Computed values

Compound & Symmetry & Theory & ΔH$_{f}$ [eV atom⁻¹] \\
\hline
Pb2Cl3F & Cmmm & DFT-HSE06 & -1.48 \\
hexagonal BaPb$_{2}$Cl$_{6}$ & P-62c, No. 190 & r2SCAN+rVV10 & -1.97 \\